- tetragonal cupric oxide in P4₂/mmc, -3% equibiaxial strain in (001): DFT-PBEsol N(E) within ~0.2 eV of EF 0.570 states/eV per atom, average Fermi velocity 2.936 10⁵ m/s